DFT results

Crystal, Symmetry, Functional, Modulus of rigidity [GPa], Elastic modulus [GPa], ν, Calculated density [g/cc], Incompressibility K [GPa], Universal elastic anisotropy index, expt.
SrPdAuGa₂, P4/nmm, DFT-r2SCAN, 19.3, 53.7, 0.39, 8.51, 82.1, 1.9, -
TlZrF₅, P2₁/c, DFT-r2SCAN, 18.8, 50.0, 0.33, 6.18, 45.8, 9.0, density = 6.12 g/cm³ (single crystal)
C₆H₇N₃, P2₁/c, r2SCAN+rVV10, 4.4, 11.9, 0.34, 1.31, 11.8, 4.6, -
Ca₂PtGa₃, Cm, DFT-r2SCAN, 36.2, 92.1, 0.27, 6.52, 66.6, 0.50, -
Sr₂Ni(SeO₃)₂Cl₂, P2₁/c, r2SCAN+U, 28.6, 73.9, 0.29, 4.40, 58.5, 0.74, -
lithium zirconium nitride, P3̄m1, DFT-r2SCAN, 122, 285, 0.17, 4.37, 138, 0.40, -
Zr₃Fe₈In, R3m, DFT-r2SCAN, 76.4, 192, 0.26, 7.82, 132, 0.21, -
MnCr2TiO6, R3, r2SCAN+U, 92.7, 242, 0.31, 4.91, 207, 0.03, -